First-principles data

* Mo2Re2S3Te5 (P3m1), at 0.5 GPa: r²SCAN+rVV10 magnetic moment 0.1 μB per atom
* trigonal NbWCo₁₀ (P312), 3 GPa: GGA-PBEsol magnetic moment 0.7 μB per atom
* tetragonal Ni₆AgAu (P4/mmm), FM state: optB86b-vdW magnetic moment 0.4 μB per atom
* MoIrCo3Ni3 (P-4m2): LDA magnetic moment 0.3 μB per atom
* tetragonal KFe₄F₁₃ (I4̄): PBE+U magnetic moment 0.0 μB per atom
* orthorhombic FeMoB₂ (Amm2): mBEEF magnetic moment 0.5 μB per atom
* cubic ZrFeCo₄ (F4̄3m), under biaxial strain of -1.2% in the (001) plane: GGA-PBEsol magnetic moment 1.2 μB per atom
* tetragonal UGeSe (I4/mmm), uniaxially strained by +1.5% along [001], zero transverse strain: PBEsol+SOC (remark: doubtful) magnetic moment 0.5 μB per atom
* monoclinic Fe₂Co₃Mn₄ (C2/m), using the Fe₂Co₃Pt₄ cell parameters: GGA-PBEsol magnetic moment 2.4 μB per atom
* tetragonal PuIn₃ (P4/mmm): HSE06 (remark: not the ground state) magnetic moment 0.0 μB per atom
* Fe3Co2Ni7 (C2), -1% biaxial strain in the (001) plane: HSE06 magnetic moment 1.5 μB per atom
* orthorhombic DyTi₂InGa₃ (Fmm2), under +1.8% shear between [001] and [010]: GGA-PBEsol (remark: doubtful: the cells may be in different spin or electronic states, so their differences needn't come from the stated change) magnetic moment 0.7 μB per atom
* monoclinic BaVAs₂O₈ (C2/m): r²SCAN magnetic moment 0.1 μB per atom
* cubic UAs (Fm3̄m): r²SCAN-L magnetic moment 1.4 μB per atom
* Mn13Co2 (C2/m), at 5 GPa: GGA-PBEsol (remark: doubtful) magnetic moment 0.1 μB per atom
* trigonal BaIrSiO₆ (P312), using the BaIrGeO₆ cell parameters: optB88-vdW magnetic moment 0.1 μB per atom